DFT results

TaCl5 adsorbate on the clean (110) surface of tantalum, adsorbed as the whole molecule, 0.81 per square nanometre
functional: rev-vdW-DF2
remark: at best metastable, as a reacted form is lower in r2SCAN+rVV10
shortest bond from adsorbed Ta to substrate Ta: 2.70 Å